Simulation summary

GaN, neutral Ga monovacancy, 36-site supercell by DFT-PBEsol → total spin magnetic moment of the cell 2.988 Bohr magnetons, maximum local spin moment 0.440 Bohr magnetons
MgZnO₂ [R3m], neutral Zn monovacancy, 28-site supercell by DFT-PBEsol → total spin magnetic moment of the cell 2 Bohr magnetons, maximum local spin moment 0.259 Bohr magnetons
Cd₅ZnSe₆ [R3], neutral Cd monovacancy (site 3 of 3), 24-site supercell by AM05 (remark: doubtful: the moment doesn't fit the electron count, so bands are partly filled on this k-mesh) → total spin magnetic moment of the cell 1.356 Bohr magnetons, maximum local spin moment 0.175 Bohr magnetons
spinel CoCr₂O₄, neutral O monovacancy, 28-site supercell by DFT-PBEsol → total spin magnetic moment of the cell 12 Bohr magnetons, maximum local spin moment 2.310 Bohr magnetons
SeO2 [Pmc21], F substituting for O (site 1 of 3), 1 in 16 by PBE+D3 (remark: doubtful: the moment doesn't fit the electron count, so bands are partly filled on this k-mesh) → total spin magnetic moment of the cell 0.778 Bohr magnetons, maximum local spin moment 0.287 Bohr magnetons
BiGaO₃ [R3c], substitutional N impurity at the O site, 16.7% N-doped by DFT (LDA) → total spin magnetic moment of the cell 0.982 Bohr magnetons, maximum local spin moment 0.340 Bohr magnetons
β-Li₃PO₄, substitutional Si impurity at the P site, 1 out of 4 by LAK → total spin magnetic moment of the cell 1 Bohr magnetons, maximum local spin moment 0.222 Bohr magnetons
MgZn₅O₆ [R3], neutral Zn monovacancy (site 2 of 3), 24-site supercell by DFT-PBEsol (remark: doubtful: the moment doesn't fit the electron count, so bands are partly filled on this k-mesh) → total spin magnetic moment of the cell 1.81 Bohr magnetons, maximum local spin moment 0.289 Bohr magnetons
4H-SiC, substitutional Al impurity at the Si site (site 1 of 2), doped at 1 in 16, biaxially strained by +1% in the (0001) plane by DFT-PBEsol (remark: doubtful) → total spin magnetic moment of the cell 0.069 Bohr magnetons, maximum local spin moment 0.006 Bohr magnetons
GaAlSb2 [R3m], neutral Sb vacancy (next to 3 Al and 1 Ga), 28-atom cell by PBE+D3(BJ) (remark: doubtful) → total spin magnetic moment of the cell 0.500 Bohr magnetons, maximum local spin moment 0.168 Bohr magnetons
Sr₆AlGaN₆ [P6̄], substitutional C impurity at the N site (next to 1 Ga), 1 out of 12 by DFT-PBE → total spin magnetic moment of the cell 1 Bohr magnetons, maximum local spin moment 0.417 Bohr magnetons
KICl2 [P21/c], neutral I vacancy (2-fold site), 32-atom cell by DFT-PBEsol → total spin magnetic moment of the cell 1 Bohr magnetons, maximum local spin moment 0.238 Bohr magnetons
4H-ZnS [P63mc], As substituting for S (site 1 of 2), 1 in 16 by RPBE (remark: doubtful: the moment doesn't fit the electron count, so bands are partly filled on this k-mesh) → total spin magnetic moment of the cell 0.557 Bohr magnetons, maximum local spin moment 0.255 Bohr magnetons
HfZr₂TiO₈ [C222], substitutional N impurity at the O site (next to 1 Hf and 2 Zr), 12.5% N-doped by DFT-PBEsol → total spin magnetic moment of the cell 1 Bohr magnetons, maximum local spin moment 0.475 Bohr magnetons
ScCrO3 [R3c], neutral Sc-on-Cr antisite, 40-atom cell by DFT (LDA) → total spin magnetic moment of the cell 21 Bohr magnetons, maximum local spin moment 2.961 Bohr magnetons
BaNa₂S₂ [P3̄m1], substitutional As impurity at the S site, 1 out of 12 by DFT (r2SCAN) → total spin magnetic moment of the cell 1 Bohr magnetons, maximum local spin moment 0.337 Bohr magnetons
β-Ge₃N₄ [P6₃/m], substitutional Bi impurity at the Ge site, 1 out of 12 by DFT-PBE (remark: doubtful) → total spin magnetic moment of the cell 0.333 Bohr magnetons, maximum local spin moment 0.061 Bohr magnetons
ZnO [F4̄3m], neutral Zn monovacancy, 32-site supercell by PBE0 (remark: doubtful) → total spin magnetic moment of the cell 2 Bohr magnetons
Ge3Si3N8 [P-6], Al substituting for Si, 1 in 6 by DFT-PBE (remark: doubtful: the moment doesn't fit the electron count, so bands are partly filled on this k-mesh) → total spin magnetic moment of the cell 0.851 Bohr magnetons, maximum local spin moment 0.160 Bohr magnetons
CdI2-type NiO₂, substitutional Cu impurity at the Ni site, doped at 1 in 9, biaxially strained by -0.5% in the (0001) plane by PBE+D3(BJ) → total spin magnetic moment of the cell 0.999 Bohr magnetons, maximum local spin moment 0.368 Bohr magnetons
GaAl₆BP₈ [P4̄2m], neutral P monovacancy (next to 1 B), 32-site supercell by DFT (LDA) (remark: doubtful: the moment doesn't fit the electron count, so bands are partly filled on this k-mesh) → total spin magnetic moment of the cell 0.745 Bohr magnetons, maximum local spin moment 0.162 Bohr magnetons
GaAlN₂ [R3m], substitutional Pb impurity at the Ga site, 1 out of 7 by PBEsol+D3(BJ) → total spin magnetic moment of the cell 0.926 Bohr magnetons, maximum local spin moment 0.121 Bohr magnetons
AgInCr₂O₈ [I4̄], neutral H at an interstitial site, 24-site supercell by DFT-PBE (remark: doubtful: the moment doesn't fit the electron count, so bands are partly filled on this k-mesh) → total spin magnetic moment of the cell 0.674 Bohr magnetons, maximum local spin moment 0.447 Bohr magnetons
InGaO3 [R32], neutral Ga vacancy, 40-atom cell by DFT-PBE → total spin magnetic moment of the cell 3 Bohr magnetons, maximum local spin moment 0.353 Bohr magnetons